Calculated properties

Formula, Space group, Case, Method, Remark, ΔEf [eV]
ε-Ti2N, "P42/mnm, no. 136", "neutral hydrogen interstitial (H_i), 24-site supercell, μ_Ti at the Ti-rich limit", DFT-LDA, doubtful: it includes the strain energy of another functional's geometry, -0.88
Sr2Au4InGa3, P-4m2, "neutral Sr vacancy, 30-atom cell, from the pure elements", MS1, doubtful: it includes the strain energy of another functional's geometry, 3.50
Au2Cu2Sn, P4/mbm, "neutral Au vacancy, 30-atom cell, from the pure elements", PET-OMat-S (machine-learned potential), -, 0.86
orthorhombic strontium calcium gold silicide SrCaAuSi3, "Fmmm, no. 69", "neutral calcium vacancy defect (VCa), 24-atom supercell, referenced to the pure elements", DFT (PBEsol), -, 3.45
L13 Pt3Cu, -, "neutral copper on the platinum site (CuPt) (next to 2 Cu and 10 Pt), 32-site supercell, μ_Pt at the Pt-rich limit", OFR2, doubtful: it includes the strain energy of another functional's geometry, 0.63
tetragonal magnesium cadmium zinc selenide Mg2CdZn2Se5, "I-4m2, no. 119", "neutral selenium vacancy defect (VSe) (next to 2 Cd and 2 Zn), 30-atom supercell, referenced to the pure elements", HSE06 hybrid DFT, doubtful: it includes the strain energy of another functional's geometry, 3.05
cubic intermetallic TaFe4In, "F-43m, no. 216", "neutral indium on the iron site (InFe), 24-atom supercell, referenced to the pure elements", r2SCAN meta-GGA, -, 1.63
G-phase Ti6Ni7Al16, -, "neutral aluminum vacancy defect (VAl) (12-fold site), 29-atom supercell, referenced to the pure elements", BLYP, doubtful: it includes the strain energy of another functional's geometry, 1.48
hexagonal Ca3As2P, "P-62m, no. 189", "neutral calcium vacancy defect (VCa) (site 2 of 2), 36-atom supercell, referenced to the pure elements", SCAN+rVV10, doubtful: it includes the strain energy of another functional's geometry, 4.45
BaCu3S3, R-3, "neutral S-on-Cu antisite, 28-atom cell, from the pure elements", optB88-vdW, doubtful: it includes the strain energy of another functional's geometry, 1.69
NaBa3Ta2O9, P-3m1, "neutral Na-on-Ba antisite (site 1 of 2), 30-atom cell, from the pure elements", HSE06 hybrid DFT, doubtful: it includes the strain energy of another functional's geometry, 5.98
TiGaF5, C2/c, "neutral Ga vacancy, 28-atom cell, from the pure elements", DFT (PBEsol), doubtful, 0.88
monoclinic Al6P3As2Sb, "Cm, no. 8", "neutral antimony on the aluminum site (SbAl) (site 2 of 6), 72-atom supercell, referenced to the pure elements", optB88-vdW, doubtful: it includes the strain energy of another functional's geometry, 3.09
tetragonal intermetallic YNb2Al4, "I4/mmm, no. 139", "neutral niobium on the aluminum site (NbAl), 28-atom supercell, referenced to the pure elements", OFR2, doubtful: it includes the strain energy of another functional's geometry, 1.45
cubic platinum gallium silicide PtGaSi, "F-43m, no. 216", "neutral silicon vacancy defect (VSi), 48-atom supercell, referenced to the pure elements", DFT (PBEsol), doubtful, 1.26
monoclinic potassium thallium telluride KTlTe5, "Cm, no. 8", "neutral tellurium self-interstitial (Te_i), 28-atom supercell, referenced to the pure elements", r2SCAN meta-GGA, doubtful: it includes the strain energy of another functional's geometry, 1.60
rhombohedral intermetallic Mg2La3Al7, "R-3m, no. 166", "neutral lanthanum vacancy defect (VLa) (20-fold site), 48-atom supercell, referenced to the pure elements", HSE06 hybrid DFT, doubtful: it includes the strain energy of another functional's geometry, 2.28
monoclinic CdHgSTe, "Pm, no. 6", "neutral cadmium vacancy defect (VCd) (next to 2 S and 2 Te), 24-atom supercell, referenced to the pure elements", DFT (PBEsol), -, 2.44
rhombohedral magnesium mercury zinc sulfide MgHg2Zn2S5, "R3m, no. 160", "neutral oxygen interstitial (O_i), 30-atom supercell, referenced to the pure elements", DFT (PBEsol), -, -0.67
Zn5SSe3Te, Cm, "neutral Te interstitial, 30-atom cell, from the pure elements", r2SCAN meta-GGA, -, 2.94
cubic iridium silicide Ir3Si7, "Im-3m, no. 229", "neutral silicon vacancy defect (VSi) (next to 4 Ir), 40-site supercell, μ_Ir at the Ir-rich limit", DFT (PBEsol), -, 0.53
orthorhombic intermetallic NbWMoCo5, "Amm2, no. 38", "neutral molybdenum on the tungsten site (MoW), 32-atom supercell, referenced to the pure elements", DFT (PBEsol), -, 0.02
tetragonal yttrium ruthenium gallium boride YRu2Ga2B, "P4/mmm, no. 123", "neutral ruthenium on the gallium site (RuGa), 24-atom supercell, referenced to the pure elements", r2SCAN meta-GGA, -, 2.31
Sn7Ge4Si, P3m1, "neutral Sn vacancy (site 7 of 7), 36-atom cell, from the pure elements", optB88-vdW, -, 2.01